vitreous Si₃N₄, reaction Si-N + H2 → Si-H + H-N of one molecule with one Si-N bond, one representative bond, d(Si–N) = 1.74 Å, forming ∠Si–N–Si = 93° and 145°, attacked Si bound to 4 N, leaving N to 3 Si | r2SCAN+rVV10 (remark: a learned potential made the glass) | calculated electronic gap of the cell at k = 0 before the gas molecule enters: 3.53 eV | calculated Γ-point band gap of the supercell in the pre-reaction complex: 3.52 eV
amorphous LaAlO3, reaction La-O + HF → La-F + H-O of one molecule with one La-O bond, at one 2.5 Å bond picked as typical, with the attacked La bonded to 6 O, and the leaving O to 1 Al and 3 La at angles of 94°, 98° and 141° to the bond | PBE0-D3(BJ) on r2SCAN+rVV10 geometries (remark: a learned potential made the glass) | calculated electronic gap of the cell at k = 0 before the gas molecule enters: 6.00 eV
vitreous Si₄O₅N₂, reaction Si-O + H2O → Si-OH + H-O of one molecule with one Si-O bond, attack on Si bonded to 4 O, cleaving one typical 1.62 Å bond to O that bridges 2 Si at 128° | PBE0-D3(BJ) on r2SCAN+rVV10 geometries (remark: a learned potential made the glass) | calculated electronic gap of the cell at k = 0 before the gas molecule enters: 6.07 eV | calculated Γ-point band gap of the supercell in the pre-reaction complex: 6.18 eV | calculated product-state energy gap of the cell at the Gamma point: 6.29 eV
vitreous Al₂O₃, reaction Al-O + H2O → Al-OH + H-O of one molecule with one Al-O bond, attack on the Al of an AlO4 unit at one 1.72 Å bond chosen for a low saddle point, leaving O shared by 3 Al at 127° and 148° to that bond | r2SCAN+rVV10 (remark: a learned potential made the glass; the attacked bond doesn't fully break) | calculated product-state energy gap of the cell at the Gamma point: 4.56 eV
hydrogenated amorphous silicon carbide (a-SiC:H, 42 at.% H, Si₄₀C₄₄H₆₀ cell), reaction Si-CH3 + HF → Si-F + CH4 of one molecule with one Si-CH3 bond, site: one bond selected for low TS energy, length: 1.85 Å, attacked Si neighbours: 4 C, leaving C neighbours: 3 H + 1 Si, angles to the bond at C: 105°, 111°, 116° | PBE0-D3(BJ) on r2SCAN+rVV10 geometries (remark: the glass is a bond-switching model) | calculated electronic gap of the cell at k = 0 before the gas molecule enters: 4.57 eV | calculated Γ-point band gap of the supercell in the pre-reaction complex: 4.57 eV | calculated zone-center band gap of the transition-state supercell: 4.54 eV | calculated product-state energy gap of the cell at the Gamma point: 4.58 eV
a-SiCN:H (39 at.% H, Si₃₆N₂₂C₂₈H₅₄), reaction Si-H + HF → Si-F + H2 of one molecule with one Si-H bond, for one reaction site picked to give a low-energy transition state, where H bonded to 1 Si is displaced from Si bonded to 1 H, 2 N and 1 C, breaking a 1.49 Å bond | PBE0-D3(BJ) on r2SCAN+rVV10 geometries (remark: the glass is a bond-switching model; the highest of 2 saddles) | calculated zone-center band gap of the transition-state supercell: 4.75 eV
borophosphosilicate glass (Si₂₈B₆P₄O₇₅, B:P:Si = 3:2:14), reaction B-O + HCl → B-Cl + H-O of one molecule with one B-O bond, for one 1.37 Å B–O bond chosen for a low-energy transition state, attacked B bonded to 3 O, leaving O bonded to 1 B and 1 Si with a bond angle of 127° | PBE0-D3(BJ) on r2SCAN+rVV10 geometries (remark: the glass is a bond-switching model) | calculated electronic gap of the cell at k = 0 before the gas molecule enters: 7.81 eV | calculated Γ-point band gap of the supercell in the pre-reaction complex: 7.80 eV
amorphous SiO₂ containing one OH for every six silicon atoms (simulated as Si₃₆O₇₅H₆), reaction Si-O + H2O → Si-OH + H-O of one molecule with one Si-O bond, attack on Si bonded to 4 O, cleaving one typical 1.62 Å bond to O that bridges 2 Si at 142° | PBE0-D3(BJ) on r2SCAN+rVV10 geometries (remark: the glass is a bond-switching model) | calculated electronic gap of the cell at k = 0 before the gas molecule enters: 8.32 eV | calculated Γ-point band gap of the supercell in the pre-reaction complex: 7.96 eV | calculated zone-center band gap of the transition-state supercell: 7.92 eV | calculated product-state energy gap of the cell at the Gamma point: 8.18 eV